Simulation summary

Compound & Space group & Theory & Result \\
\hline
Y3PdAg2In3 & P-62m & r²SCAN & average QTAIM atomic volume of Y 16.7 Å3; average QTAIM atomic volume of Pd 23.0 Å3; average QTAIM atomic volume of Ag 27.8 Å3; average QTAIM atomic volume of In 25.2 Å3 \\
La5Cu2Ag & No. 140 & r²SCAN & average QTAIM atomic volume of La 28.9 Å3; average QTAIM atomic volume of Cu 25.0 Å3; average QTAIM atomic volume of Ag 34.7 Å3 \\